Simulation summary

amorphous In-Ga oxide (In:Ga = 3:1), O atom (bonded to 4 In; 2.98 Å from the defect) at an O vacancy holding one H (charge +1; as H on metal; the missing O was bonded to 4 In; nearest metals In at 2.2 Å, In at 2.4 Å, In at 2.6 Å, In at 2.7 Å and Ga at 2.9 Å) | r2SCAN meta-GGA (remark: such values missed their lab check; a learned potential made the glass) | ¹⁷O C_Q: 2.48 MHz | EFG asymmetry parameter η: 0.56
amorphous In-Ga-Zn oxide (In:Ga:Zn = 1:4:1), O atom (bonded to 1 In and 2 Ga at 1.90 to 2.08 Å), defect-free, quenched sample 5 | LAK on r2SCAN geometries (remark: such values missed their lab check; a learned potential made the glass) | ¹⁷O C_Q: 5.08 MHz
amorphous oxide of Ga and Zn in the atomic ratio 1:2, O atom (bonded to 3 Ga; 3.80 Å from the defect) at an O vacancy holding one H (charge +1; as H on metal; the missing O was bonded to 2 Ga and 1 Zn; nearest metals Ga at 2.1 Å, Zn at 2.3 Å, Ga at 2.4 Å, Ga at 3.0 Å and Zn at 3.2 Å) | HSE06 on r2SCAN geometries (remark: such values missed their lab check; a learned potential made the glass; includes a lasting rearrangement of the glass) | ¹⁷O C_Q: 4.73 MHz
amorphous oxide of In and Zn in the atomic ratio 2:1, O atom (bonded to 3 In at 2.08 to 2.14 Å), pristine, quenched model 7 | LAK on r2SCAN geometries (remark: such values missed their lab check; a learned potential made the glass) | ¹⁷O C_Q: 4.53 MHz
amorphous In-Ga oxide (In:Ga = 1:5), O atom (bonded to 1 In and 2 Ga; 3.76 Å from the defect) at an O vacancy holding one H (charge -1; as H on metal; the missing O was bonded to 1 In and 2 Ga; nearest metals Ga at 1.3 Å, Ga at 1.8 Å, In at 2.4 Å, Ga at 3.1 Å and Ga at 3.6 Å) | LAK on r2SCAN geometries (remark: such values missed their lab check; a learned potential made the glass; the structure isn't a minimum in HSE06; it may ionize in a larger cell; metals trap two of the electrons, and in HSE06 such forms are almost never as stable as charge +1) | ¹⁷O C_Q: 4.22 MHz
amorphous Ga-Zn oxide (Ga:Zn = 1:5), O atom (bonded to 4 Zn; 3.34 Å from the defect) at an O vacancy holding one H (charge -1; as H on metal; the missing O was bonded to 1 Ga and 3 Zn; nearest metals Ga at 1.6 Å, Zn at 1.7 Å, Zn at 2.1 Å, Zn at 2.2 Å and Zn at 3.0 Å) | HSE06 on r2SCAN geometries (remark: such values missed their lab check; a learned potential made the glass; it may ionize in a larger cell; metals trap two of the electrons, and in HSE06 such forms are almost never as stable as charge +1) | ¹⁷O C_Q: -1.30 MHz
amorphous oxide of Ga and Zn in the atomic ratio 2:1, O atom (bonded to 1 Ga and 2 Zn; 3.56 Å from the defect) at an O vacancy (charge +2; the missing O was bonded to 2 Ga and 1 Zn; nearest metals Ga at 2.3 Å, Zn at 2.3 Å, Ga at 2.4 Å, Ga at 3.1 Å and Ga at 3.4 Å) | LAK on r2SCAN geometries (remark: such values missed their lab check; a learned potential made the glass) | ¹⁷O C_Q: 4.58 MHz
low-density a-InGaZnO4 (ρ = 5.53 g/cm³), O atom (bonded to 1 In, 1 Ga and 2 Zn; 3.60 Å from the defect) at two interstitial H from a split H2 (charge 0; as one H on metal and a hydroxyl; the metals nearest to either H are Zn at 1.6 Å, Ga at 2.4 Å, Zn at 2.5 Å, Ga at 2.6 Å and Zn at 2.7 Å) | r2SCAN meta-GGA (remark: such values missed their lab check; a learned potential made the glass) | ¹⁷O C_Q: 3.70 MHz | EFG asymmetry parameter η: 0.81